{"formula": "4H-SiC", "sg": "P6₃mc, hexagonal", "case": "substitutional Ni impurity at the C site (NiC), 4H crystal with 1E20 cm-3 defects of charge +2, Ni shifted off the k-type C site as in a vacancy-interstitial complex, carrier-phonon scattering omitted, orientation-averaged", "xc": "PBEsol (partly with r2SCAN force constants) + T-matrix and Boltzmann transport", "remark": "the same calculation in r2SCAN missed its lab check on dopants that give free carriers; the defect's scattering is probably a little low; from a small supercell, whose images affect the defect strongly", "decrease in the lattice contribution to the thermal conductivity at room temperature [%]": 70, "300 K thermal resistivity rise due to defects [m K/kW]": 5.6}